Computed values

Q: What does SCAN give for a neutral sulfur-on-lead antisite (next to 6 Te) in Pb4SnS2Te3 (C2/m) (30-atom host supercell, chemical potentials taken from the elemental phases) (remark: doubtful: it includes the strain energy of another functional's geometry)?
A: The formation enthalpy is 1.80 eV.

Task: estimate the optB88-vdW result for a neutral Li interstitial in Ta2Br5Cl3 (Cm) (30-atom cell, from the pure elements) (remark: doubtful: it includes the strain energy of another functional's geometry).
Answer: formation enthalpy -2.12 eV

Task: estimate the PW91 result for a neutral chromium self-interstitial in CrFeO3 (R-3) (40-atom host supercell, chemical potentials taken from the elemental phases) (remark: doubtful: it includes the strain energy of another functional's geometry).
Answer: formation enthalpy 0.83 eV

Q: What does PBE+D4 give for a neutral vacancy on the gallium sublattice in GaAl3O6 (R3) (40-atom host supercell, chemical potentials taken from the elemental phases) (remark: doubtful: it includes the strain energy of another functional's geometry)?
A: The formation enthalpy is 8.81 eV.

Q: What does PBEsol give for a neutral oxygen interstitial defect in ScTaC2 (R-3m) (28-atom host supercell, chemical potentials taken from the elemental phases)?
A: The formation enthalpy is 0.41 eV.

Q: What does PBE give for a neutral S vacancy (site 3 of 5) in Zn6S5Se (P3m1) (36-atom cell, from the pure elements)?
A: The formation enthalpy is 3.46 eV.

Q: What does PBE give for a neutral antimony-on-gallium antisite (site 4 of 4) in InGa4AlSb6 (P3m1) (36-atom host supercell, chemical potentials taken from the elemental phases)?
A: The formation enthalpy is 1.47 eV.

Q: What does LDA give for a neutral vacancy on the aluminum sublattice (site 6 of 8) in Ti3MoAl8 (Imm2) (24-atom host supercell, chemical potentials taken from the elemental phases) (remark: doubtful: it includes the strain energy of another functional's geometry)?
A: The formation enthalpy is 1.98 eV.